Compound; Space group; System; Functional; Remark; Result; experiment
La3NbO7; Cmcm; +1.2% uniaxial strain along [100]; DFT (PBEsol); -; harmonic mean of the directional hole effective masses 2.053 m_e; -
trigonal Mo3 S4 Se4 W1; P3m1; +2% biaxial strain in the (0001) plane; r2SCAN+rVV10; doubtful: the gap is so narrow that the bands may be inverted; harmonic mean of the directional hole effective masses 0.798 m_e; -
rutile ZnF2; -; -; LDA (VWN); doubtful; harmonic mean of the directional hole effective masses 3.150 m_e; -
hexagonal N8 Si3 Zr3; P-6; -; DFT (PBEsol); doubtful; harmonic mean of the directional hole effective masses 3.347 m_e; -
ScGaO3; R32; on the lattice of ScAlO3; DFT (r2SCAN); doubtful; harmonic mean of the directional hole effective masses 2.409 m_e; -
tetragonal Al1 As3 Ga2; I-4m2; -; DFT (PBE); -; "harmonic mean of the directional hole effective masses 0.104 m_e; Hill-averaged shear modulus GH 40.44 GPa; VRH-averaged elastic modulus E 100.1 GPa; Voigt-Reuss-Hill Poisson ratio ν_VRH 0.238; HV (empirical estimate) 6.106 GPa"; -
Ti3SiO8; P2/m; -; LAK; -; harmonic mean of the directional hole effective masses 1.962 m_e; -
orthorhombic Mo3 Se4 Te4 W1; Imm2; -; rVV10; -; harmonic mean of the directional hole effective masses 1.405 m_e; -
ZnCdSe2; P3m1; -; DFT (PBEsol); -; "harmonic mean of the directional hole effective masses 0.196 m_e; Hill-averaged shear modulus GH 19.79 GPa; VRH-averaged elastic modulus E 53.16 GPa; C11 81.12 GPa; C12 44.02 GPa"; -
tetragonal In2 Te5; I4/m; -; SCAN; -; harmonic mean of the directional hole effective masses 0.434 m_e; -
monoclinic Cd2 Mg1 Te4 Zn1; Pm; at 4.5 GPa; DFT (r2SCAN); -; harmonic mean of the directional hole effective masses 0.288 m_e; -
33R-SiC; R3m; -2% uniaxial strain along [1-100]; GFN1-xTB (tight binding); -; harmonic mean of the directional hole effective masses 1.037 m_e; unstrained SiC (4H, P63mc): hole mass 1 m_e (300 K)